DFT results

crystal, method, refractive index at 589 nm (along b), refractive index at 589 nm (at 33° from c), refractive index at 589 nm (at 32° from a)
alpha-VTeO₄, r2SCAN+U+rVV10 shifted to the HSE06 gap, 2.17, 2.17, 2.26